| formula | system | functional | remark | result |
|---|---|---|---|---|
| clean Mo(110) | Br atom (in BrSi; bonded to Si) of reacted SiBr4 (split into BrSi (on Mo) and 3 × Br (on Mo)), coverage = 0.89/nm2 | PBEsol ΔSCF on r2SCAN+rVV10 geometries | its lab check passed, but had no case like this; other products may be lower; a charge-transfer final state, so the main line may lie higher | core-level Br 3d5/2 binding energy (from the Fermi level, calibrated to one measured line) 69.01 eV |
| Br–Si(100)(2×1) with one Si–Br bond per dimer atom | surface Br atom (bonded to Al of the adsorbate; 2.8 Å above the adsorbate-free surface's top heavy atom) beside reacted AlMe2Cl (split into CH3AlBrCl (with Br from the slab, with no bond to the surface) and CH3 (on Si)), coverage = 0.85/nm2 | HSE06 ΔSCF on r2SCAN+rVV10 geometries | its lab check passed, but had no case like this; other products may be lower | core-level Br 3d5/2 binding energy (from the vacuum level of the adsorbate-free surface, calibrated to one measured line) 74.25 eV |